Calculated properties

Crystal; Symmetry; measured; Method; Energy of formation [eV/atom]
MgGa2SnP4; #82; -; DFT-r2SCAN; -0.45
BaBi2O6; Pnma; -; DFT-HSE06; -1.26
Fe3Al2Si3O12 garnet; -; formation enthalpy -5249.8 kJ/mol (almandine, 298 K, calorimetry); DFT-HSE06; -2.57
Bi4Se5S; C2/m; -; r2SCAN+rVV10; -0.35
K2PtAg3; #194; -; r2SCAN+rVV10; -0.02
NiMo3F20; #2; -; r2SCAN+U+rVV10; -2.47
HgIn15O24; #1; -; DFT-r2SCAN; -1.73
TcFeAl2; #225; -; DFT-r2SCAN; -0.28